DFT results

Calculations on Au on Si's site in α-quartz SiO2 (P3221) (charge +1, spin 1, about C1 symmetry, nucleus: Au with 4 O at 1.87 to 1.89 Å, part of the defect and with the most spin) with r2SCAN on HSE06 geometries yield a spin density integrated over the atom's Voronoi cell of 0.401 electrons.
With scalar-relativistic MP2, we obtain for an isolated system of one neutral gallium atom and one neutral rubidium atom (lowest electronic state found, classical scattering, repulsive part of the potential, vs. center-of-mass energy) (remark: not checked against measurements) a diffusion cross section at 100 eV of 4.26 Å², a diffusion cross section at 300 eV of 2.55 Å², a diffusion cross section at 1000 eV of 1.40 Å² and a diffusion cross section at 3000 eV of 0.735 Å².
Calculations on the reaction Si3H8* + Cl* → SiH3SiH2SiH2* + HCl* on Si-terminated TiSi(210) (axes b < c < a) with rev-vdW-DF2 (remark: not checked against measurements; an adsorbate has partly split) yield an energy change of the surface reaction, each species adsorbed on its own of 0.90 eV.
With transition-state theory on r2SCAN+rVV10, we obtain for the reaction Sn (second layer) + Si (top layer) → Sn (top layer) + Si (second layer) (direct exchange between the top two layers; the two bonded atoms swap places directly, with no adatom or vacancy to help) on clean Si(001)-2x1 with its in-plane lattice constant changed by −1.5% (in-plane supercell area 2.29 nm²) (remark: not checked against measurements; a bare dimer is flat rather than buckled in some state; a spin crossing wasn't calculated; a structure isn't fully relaxed; its electronic state is in doubt) a base-10 logarithm of the barrier-crossing rate constant in s⁻¹ at 400 °C of 6.5, a base-10 logarithm of the barrier-crossing rate constant in s⁻¹ at 600 °C of 8.1, a base-10 logarithm of the barrier-crossing rate constant in s⁻¹ at 800 °C of 9.1 and a base-10 logarithm of the barrier-crossing rate constant in s⁻¹ at 1000 °C of 9.7.